CH2CHCCH2O adsorbed on Ru(10-15) was studied in rev-vdW-DF2, where its q$_{ads}$ (Bader) equals -0.98 e, its ΔΦ upon adsorption (1 adsorbate per 1.35 nm²) equals -0.32 eV and its highest unscaled harmonic adsorbate frequency ω$_{max}$ equals 2974 1/cm.